First-principles data

compound & space group & system & method & average DOS within approximately ±0.2 eV of the Fermi level [states/eV per atom] & strain-induced change in total energy [meV per atom] & avg. in-plane stress (+ = tension) [GPa] \\
\hline
ZrReS₃Te & No. 156 & +2.4% equibiaxial strain in (0001), other strain components zero & PBE+D3(BJ) & 0.723 & 9.292 & 3.501 \\